Simulation summary

low-density a-InGaZnO4 model with ρ = 5.53 g·cm⁻³, O atom (bonded to 1 In and 2 Ga; 2.73 Å from the defect) at an O vacancy holding two H (charge +2; as one H on metal and a hydroxyl; the missing O was bonded to 2 In and 2 Zn; nearest metals In at 1.9 Å, In at 2.1 Å, Zn at 2.4 Å, Zn at 3.1 Å and Ga at 3.6 Å)
functional: r²SCAN
remark: not checked against measurements; a learned potential made the glass; without the cell's charged background, about 0.2 eV higher per unit of positive charge; with the core hole its sign may differ
initial-state contribution to the O 1s binding energy shift from the average over O atoms in the defect-free film: 0.32 eV
initial-state chemical shift of the O 1s XPS binding energy from the same atom's defect-free value: 0.31 eV

tetragonal MoTaN (P4/nmm), at the r2SCAN equilibrium geometry
functional: HSE06 + Boltzmann transport with a constant relaxation time
remark: the same calculation in r2SCAN missed its lab check on Hall coefficients for a constant mean free path; the lattice has imaginary phonons at 295 K in one or more functionals; so anisotropic that a polycrystal's value can lie far from the mean
low-field Hall coefficient R0 for H ∥ a at T = 295 K: -0.951 ×10⁻¹⁰ m³/C
low-field ordinary Hall coeff. (295 K, B ∥ c, n-type negative): -1.27 ×10⁻¹⁰ m³/C
directional mean of the ordinary Hall coefficient for ωcτ ≪ 1 at 295 K (RH < 0 for electrons): -1.06 ×10⁻¹⁰ m³/C